crystal; symmetry; system; method; result
orthorhombic intermetallic BaAg2Bi2; Cmme; -; vdW-DF-C09; density of states within about 0.4 eV of the Fermi energy 0.306 states/eV per atom
hexagonal intermetallic CoMg3Zn5; P-62m; -; r2SCAN meta-GGA; "density of states within about 0.4 eV of the Fermi energy 0.475 states/eV per atom; CoZn8–CoMg8 mixing energy (P-62m endmembers as reference) -81.28 meV per atom"
trigonal TiWCN; P3; neutral point defect V_{Ti} (site 3 of 3), supercell of 36 atoms; HSE06 hybrid DFT; density of states within about 0.4 eV of the Fermi energy 0.292 states/eV per atom
tetragonal barium cobalt silicide (BaCo2Si2); I4/mmm; (100) slab, 7.8 Å thick film; HSE06 hybrid DFT; work function Φ 2.81 eV
trigonal rubidium lithium aluminum hydride (Rb2LiAlH6); P-3m1; neutral point defect Al_{Li}, 60-atom supercell, elemental reference states; r2SCAN+rVV10; formation energy 3.44 eV
rhombohedral IrO3 (iridium(VI) oxide); R-3c; neutral point defect V_{Ir}, supercell of 32 atoms; r2SCAN meta-GGA; "average outward relaxation of the first-neighbor shell around the defect 0.127 angstrom; greatest distance moved by any host atom 0.170 angstrom"
orthorhombic GeSi3 (001); Pmmn; 16.4 Å film with H-terminated surfaces; GGA-PBEsol; calculated bandgap energy 0.77 eV
Li2BaMnV2O8; P-3; -; B3LYP; "calculated largest eigenvalue gap in the neighborhood of the Fermi level 3.526 eV; calculated E_LUMO − E_HOMO 3.526 eV; maximum local spin moment 4.344 Bohr magnetons"